Computed values

Task: estimate the HSE result for HgAu₂SiTeSe₃ (Cm, no. 8).
Answer: calculated bandgap 0.53 eV

Q: What does r2SCAN+rVV10 give for ordered CdSe₀.₅S₀.₅ (112̄0) (R3m, no. 160)?
A: The surface energy γ is 0.51 J/m².

Q: What does r²SCAN give for Ho₃N₂Se (P6₃/mmc, no. 194)?
A: The volume is 16.9 Å3/atom.

Task: estimate the at 0 K, r2SCAN result for chalcopyrite CuGaTe2 (I-42d).
Answer: largest linear electro-optic coefficient at constant strain 7.86 pm/V, maximum clamped n³r/ε (ε along the applied field) 23.17 pm/V and constant-strain EO figure of merit n³r in the most favorable direction 313.0 pm/V